{"formula": "CaLaON", "sg": "P4/mmm", "case": "hole-type charge carriers", "xc": "HSE06+SOC", "maximum PF/τ at room temperature with a Seebeck coefficient of at least 100 μV/K in magnitude [×10¹⁰ W/(m K² s)]": 5.0, "maximum PF/τ at 600 K with a Seebeck coefficient of at least 100 μV/K in magnitude [×10¹⁰ W/(m K² s)]": 23}
{"formula": "Janus SnSeS", "sg": "P3m1", "xc": "r2SCAN+rVV10", "phonon free energy at 50 K [meV per atom]": 31, "phonon free energy at 100 K [meV per atom]": 27, "phonon free energy at 200 K [meV per atom]": 8, "phonon free energy at 298 K [meV per atom]": -22, "phonon free energy at 600 K [meV per atom]": -156, "phonon free energy at 1000 K [meV per atom]": -394}
{"formula": "tetragonal spinel LiZnNbO4", "xc": "HSE06 hybrid DFT", "high-frequency relative permittivity": 3.93, "n": 1.98, "optical anisotropy Δn": 0.034, "below-bandgap Fresnel reflectance": 0.109, "electronic polarizability [Å³ per formula unit]": 9.10}
{"formula": "ErCrO4", "sg": "I4_122", "xc": "r2SCAN+U and HSE06", "remark": "signs depend on the cell's orientation", "piezoelectric strain constant d14 [pC/N]": -2.5}
{"formula": "LiSiBO4", "sg": "I-4", "xc": "r2SCAN meta-GGA", "frequency of the strongest IR mode [cm⁻¹]": 961, "maximum IR mode intensity [km/mol]": 2470, "infrared intensity sum [km/mol]": 5793, "max. polar LO freq. [cm⁻¹]": 1182}
{"formula": "SrCu2SiSe4", "sg": "I222", "case": "hole-type charge carriers", "xc": "r2SCAN+SOC", "remark": "The undoped crystal's own electrons and holes change the coefficient by 10 μV/K or more up to 10¹⁸ per cm³ at 900 K, and the second set's often at heavier doping and lower temperature too. Those values hang on the gap, and on giving electrons and holes the same relaxation time. r2SCAN usually makes a gap too narrow. HSE06 gives these bands a gap of 1.31 eV", "Seebeck coefficient (1e+18 cm⁻³ doping, 900 K) [μV/K]": 287, "Seebeck coefficient (1e+19 cm⁻³ doping, 900 K) [μV/K]": 338, "Seebeck coefficient (1e+20 cm⁻³ doping, 900 K) [μV/K]": 162}
{"formula": "In2AlAs3", "sg": "I-4m2", "xc": "r2SCAN and r2SCAN+rVV10", "largest linear electro-optic coefficient [pm/V]": 2.45, "maximum n³r [pm/V]": 84.1, "maximum n³r/ε with ε along the applied field [pm/V]": 6.40}
{"formula": "VBSe3", "sg": "R-3", "case": "temperature: 300 K", "xc": "r2SCAN+rVV10", "remark": "metallic, and in good metals electrons carry most of the heat; the lattice part leaves out scattering by electrons, so may be too high", "phonon thermal conductivity in the a direction inside one 100 nm grain [W m-1 K-1]": 6.0, "phonon thermal conductivity in the b direction inside one 100 nm grain [W m-1 K-1]": 6.0, "c-axis lattice thermal conductivity of a single 100 nm grain [W m-1 K-1]": 0.99}
{"formula": "RbGdTe4", "sg": "P4/nbm", "xc": "r2SCAN+rVV10", "calculated VBM–CBM gap [eV]": 0.5}
{"formula": "Gd3SbO7", "sg": "Cmcm", "xc": "r2SCAN meta-GGA", "distance between the nearest antimony and oxygen atoms [Å]": 1.97, "distance between the nearest gadolinium and oxygen atoms [Å]": 2.23}
{"formula": "Tl2WO4", "sg": "P-3m1", "case": "conduction electrons", "xc": "r2SCAN+SOC", "Seebeck coefficient (1e+18 cm⁻³ doping, 600 K) [μV/K]": -723, "Seebeck coefficient (1e+19 cm⁻³ doping, 600 K) [μV/K]": -525, "Seebeck coefficient (1e+20 cm⁻³ doping, 600 K) [μV/K]": -326, "Seebeck coefficient (1e+21 cm⁻³ doping, 600 K) [μV/K]": -129}
{"formula": "BiGaS3", "sg": "Ama2", "xc": "r2SCAN and r2SCAN+rVV10", "remark": "signs depend on the cell's orientation", "electro-optic coefficient r23 [pm/V]": -3.66, "electro-optic coefficient r42 [pm/V]": -2.54, "electro-optic coefficient r51 [pm/V]": 1.45, "electro-optic coefficient r33 [pm/V]": -0.51, "electro-optic coefficient r13 [pm/V]": -0.27}